Calculations on CrIr₂Co (space group Pmmn) with PBEsol yield a lattice constant a of 4.117 Å, a lattice constant b of 5.308 Å, a c-axis lattice parameter of 4.506 Å, a ρ_calc of 16.70 g/cm^3 and a mean nearest-neighbor separation of 2.529 Å.
With r2SCAN, we obtain for WSnPt₂S₈ (space group C2/m) a ρ_calc of 6.056 g/cm^3, a mean nearest-neighbor separation of 2.421 Å, a lattice constant a of 12.21 Å, a lattice constant b of 7.151 Å, a c-axis lattice parameter of 7.218 Å and a conventional unit cell angle β of 124.3 degrees.